Computed values

With PET-OMAD-S (machine-learned potential), we obtain for the neutral C self-interstitial (Cᵢ) in titanium hafnium niobium carbide (TiHf₄NbC₆) (space group #156) (48-atom simulation cell, with respect to the elemental phases) a defect formation energy of 2.47 eV.
Calculations on a neutral Pt interstitial in Y3PtAl3Ge2 (space group P-62m) (27-atom cell, from the pure elements) with HSE06 hybrid DFT (remark: doubtful: it includes the strain energy of another functional's geometry) yield a defect formation energy of 1.56 eV.
With HSE06 hybrid DFT, we obtain for Ce₂N₂Se (space group #164) a computed bandgap of 1.96 eV.
With r2SCAN meta-GGA, we obtain for an Al atom occupying a Fe lattice site (Al_Fe) in palladium iron chloride (PdFeCl₄) (space group #82) (1 out of 4) a net μ_spin per cell of 11 μ_B and a largest local magnetic moment (spin contribution) of 3.730 μ_B.
Calculations on a (0001)-cut slab of Cr-Pd-Cu compound CrPd₃Cu₃ (film thickness ~11 Å, plane indexed on the ordered lattice) with r2SCAN meta-GGA (remark: not the ground state) yield a magnetic moment of 0.60 μB per atom.
Calculations on niobium molybdenum boride (NbMoB) (space group #11) with DFT (PBEsol) yield a cell volume per atom of 12.6 Å^3/atom.
With PBEsol+DMFT, we obtain for Nb₆CN₂ (space group #149) a largest screened d-shell local moment in the paramagnetic phase of 0.000 μ_B and a highest instantaneous on-site magnetic moment of the d electrons of 1.683 μ_B.
Calculations on the (0001) facet of Mn-Ni compound MnNi₃ (space group #194) (4.0 Å thick film) with PBEsol+SOC yield a work function φ of 4.78 eV.
With PET-OMat-S (machine-learned potential), we obtain for the (101̄1) facet of Co-Ni-Cu compound Co₂NiCu₂ (space group #166) (6.4 Å thick film) a surface energy of 2.09 J/m^2.
With HSE06 hybrid DFT, we obtain for titanium gallium nitride (Ti₃Ga₂N) (space group #213) a density of states within about 0.4 eV of the Fermi energy of 0.471 states/eV per atom.
Calculations on a neutral Ta-on-Nb antisite in TaNb4Si3 (space group C2/c) (32-atom cell, from the pure elements) with SevenNet-l3i5 (machine-learned potential) yield a defect formation energy of 0.13 eV.
Calculations on HfZr₂TiS₂O₆ (space group #5) with SevenNet-l3i5 (machine-learned potential) yield a formation enthalpy of -2.62 eV per atom.
With DFT (PBEsol), we obtain for a Mn atom occupying a Co lattice site (Mn_Co) (site 2 of 2) in Nb-W-Ir-Co compound NbWIr₃Co₃ (space group #38) (1 out of 12) a density of states within about 0.4 eV of the Fermi energy of 0.756 states/eV per atom, a degree of spin polarisation around EF of -0.02 %, a net μ_spin per cell of 0.350 μ_B and a largest local magnetic moment (spin contribution) of 0.083 μ_B.
Calculations on scandium iron cobalt carbide (ScFeCo₂C) (space group #123) with DFT (PBEsol) yield a cell length a of 3.759 Å and a unit-cell parameter c of 3.778 Å.
Calculations on the Ag₂GeSTe₂ (010) surface (space group #36) (10.9 Å thick film) with HSE06 hybrid DFT yield a mean nearest-neighbour distance of 2.464 Å, a slab thickness between the outermost nuclei of 8.945 Å and a shortest interatomic distance of 2.116 Å.
With HSE12s, we obtain for Pb substituting for Ga in Ta10Ga6C (space group P-31m) (1 in 12) a density of states within about 0.4 eV of the Fermi energy of 0.358 states/eV per atom.